Computed values

[PBE+U] DyPtBi (space group F-43m): DOS near E_F (about ±0.2 eV) = 2.562 states/eV per atom, ⟨v_F⟩ = 0.507 10⁵ m/s, spin polarization near E_F = -93.60 %, largest local spin magnetic moment μ_spin = 4.822 μ_B
[PBEsol] Ta₂WRu(110) surface (space group P4/mmm), 9.0 Å film: surface energy = 3.1 J/m²
[rSCAN] Ga₂AlP₂As (space group P3m1): hole effective mass (harmonic mean over directions) = 0.255 m₀
[Stillinger-Weber (force field)] CdHg₂ZnS₄ (space group Cm): Hill shear modulus = 26.56 GPa, modulus of elasticity (Hill average) = 70.44 GPa
[PBEsol] ZrTiO4 (space group Pmc21), N substituting for O (next to 1 Ti and 2 Zr), 1 in 16: substitution energy = 5.6 eV
[PBE] TaSbO₄F₂ (space group I-42m): hole effective mass (harmonic mean over directions) = 3.750 m₀
[r²SCAN] SnSi5C6 (space group P3m1), B substituting for C (site 6 of 6), 1 in 24: unit-cell parameter a = 3.165 Å, c-axis lattice parameter = 15.67 Å, ⟨d_NN⟩ (dopant site, 4-fold coordination) = 1.955 Å, per-atom volume change ΔV/V_0 = 0.857 %
[LDA] Ti₃CN₂ (space group P-3m1), neutral vacant Ti site (next to 6 N), 24-atom cell, from the pure elements (remark: doubtful: it includes the strain energy of another functional's geometry): defect formation energy = 5.0 eV
[PBE] Si₃CGe₂(100) surface (space group I-4m2), 5.4 Å film (remark: doubtful: it includes the strain energy of another functional's geometry): surface energy = 1.0 J/m²
[PBEsol] CdHgSe2 (space group P3m1), Al substituting for Cd (site 2 of 2), 1 in 8: unit-cell parameter a = 4.317 Å, c-axis lattice parameter = 14.14 Å, ⟨d_NN⟩ (dopant site, 4-fold coordination) = 2.455 Å, per-atom volume change ΔV/V_0 = -0.306 %
[PBE] ScInN₂(11-20) surface (space group P3m1), 7.1 Å film (remark: doubtful: it includes the strain energy of another functional's geometry): surface energy = 1.4 J/m²
[PBE] Mg₅ZnO₆ (space group C2/m): volume = 10 Å^3/atom
[WC] Hf₈C₅ (space group R-3m): DOS near E_F (about ±0.4 eV) = 0.412 states/eV per atom
[PW91] epsilon-Cu₃Sb: calculated energy band gap = 0.0 eV
[optB88-vdW] HfTe2 (space group P-3m1), P substituting for Te, 1 in 18: DOS near E_F (about ±0.4 eV) = 0.242 states/eV per atom
[PBEsol+D3(BJ)] Ag₂IBr(100) surface (space group P4/nmm), 8.6 Å film: electron affinity (EA) = 4.4 eV
[PBE] Zr2Ti3N5 (space group C2/m), neutral Zr-on-Ti antisite (site 1 of 2), 30-atom cell: DOS near E_F (about ±0.4 eV) = 0.398 states/eV per atom
[PBE+D3(BJ)] MoSSe (space group P-3m1): volume = 18 Å^3/atom
[SevenNet-0+D3(BJ) (machine-learned potential)] MgZnO₂(001) surface (space group I4₁/amd), 8.6 Å film: surface energy = 1.1 J/m²
[r²SCAN] CaF₂(010) surface (space group Pmc2₁), 4.2 Å film: calculated lowest direct band-gap energy E_dir = 6.584 eV [measured: bulk CaF2 (fluorite, Fm-3m): smallest direct gap 11.7 eV (single crystal, Γ15-Γ1 interband transition, above exciton peak, reflection spectra)]
[r2SCAN+rVV10] Sb4SSe2Te3 (space group Cm), sheet, 3 layers (remark: doubtful): electron affinity (EA) = 4.2 eV
[r²SCAN] PbGeSTe (space group R3m): unit-cell parameter a = 4.195 Å, c-axis lattice parameter = 21.91 Å
[LDA] YScAl2N4 (space group P2/m), Zn substituting for Al (site 1 of 2), 1 in 8: calculated largest energy gap near the Fermi level = 0.755 eV, calculated ε(lowest unoccupied) − ε(highest occupied) = 0.000 eV
[PBE+D3(BJ)] CuS₂ (space group Pnnm): DOS near E_F (about ±0.4 eV) = 0.437 states/eV per atom
[LDA] SnPtS₂Se₂ (space group C2/m), sheet, 3 layers: hole effective mass (harmonic mean over directions) = 0.327 m₀
[r²SCAN] FeNiB, (010) film, about 8 Å thick ({100} on the underlying tetragonal axes): net magnetization = 0.9 μ_B/atom
[HSE06+D3(BJ)-ATM] HfPtS₂Se₂(110) surface (space group Imm2), 10.6 Å film: calculated energy band gap = 0.9 eV
[PBE] cuprite (Cu₂O), Cl-on-O substitution, 1 in 8: unit-cell parameter a = 4.404 Å, ⟨d_NN⟩ (dopant site, 4-fold coordination) = 2.218 Å, per-atom volume change ΔV/V_0 = 7.557 %
[HSE06] In₂ScAlN₄ (space group Cm): calculated energy band gap = 2.2 eV
[PBE0@PBE] HfZrBr8 (space group P2), Se substituting for Br (site 2 of 4), 1 in 32 (remark: doubtful): calculated largest energy gap near the Fermi level = 2.111 eV
[PBE] Hf₅CN₄ (space group R-3m): DOS near E_F (about ±0.4 eV) = 0.255 states/eV per atom
[PBE] Pd₅Cu₂ (space group C2/m): volume = 14 Å^3/atom